First-principles data

formula, case, method, remark, result
Si dangling bond (backed by three O) near the interface of SiO2 on Si(001) under 1.5% biaxial compression, 3.3 Å into the amorphous SiO2 from interface 2, HSE06 hybrid DFT, one site in one model, "total spin moment in charge state +1 0.00 Bohr magnetons; shortest bond distance from the Si atom, to a neighbouring O, charge state +1 1.542 Å; IAO charge of the Si atom, charge state +1 1.93 e"
gas-phase dissociative electron attachment e⁻ + Ge(vinyl)3 → Ge(vinyl)2⁻ + C2H3, -, r2SCAN-D4//ωB97X-D3(BJ), not checked against measurements, "E_th (thermochemical, 0 K) 1.11 eV"
surface reaction CH₃N(C)CH₂_ads → CH₃NC_ads + CH₂_ads over Ir(111), -, optB88-vdW//rev-vdW-DF2, not checked against measurements, ΔE_r (each adsorbed species calculated separately) 0.01 eV
isolated Co adatom at the A step of stepped Ni(111) (square microfacet), -, transition-state theory on r2SCAN+rVV10 with RPBE's prefactor, "this method missed its lab check on barriers; only a scale, as the barrier is under 3 kT", rate constant k(25 °C) per path for terrace hops 4.1e+11 s⁻¹; rate constant k(100 °C) per path for terrace hops 5.8e+11 s⁻¹; rate constant k(250 °C) per path for terrace hops 8.8e+11 s⁻¹; rate constant k(400 °C) per path for terrace hops 1.1e+12 s⁻¹